Crystal, System, Theory, Remark, Change in calcium 2p binding energy from its perfect-crystal value [eV], "Initial-state component of the calcium 2p XPS chemical shift, referenced to the defect-free host [eV]", Final-state term of the Ca 2p CLS (referenced to the defect-free bulk) [eV]
fluorite calcium fluoride, "sodium-on-calcium substitution, charge -1, atom: Ca with 8 F at 2.30 to 2.38 Å, 3.8 Å from the defect", r²SCAN ΔSCF, "such values missed their lab check, which had only other elements", -0.55, -0.54, -0.01